Within r²SCAN+rVV10, the reaction C4H12NOSi* + H2O → C4H13NOSi + OH* at a full inhibitor layer of bis(dimethylamino)dimethylsilane (bound by SiMe2(NMe2)2 + H* → SiC4H12N* + C2H7N; 1.7 per nm²) on amorphous HfO2 surface with an OH density of 6.7 nm⁻² (surface cell area 1.19 nm²) (remark: one patch of a glass that a learned potential made) is found to have a Bader charge of the reacting Hf atom at the transition state of 2.75 e and a Bader charge of the reacting H atom at the transition state of 0.63 e.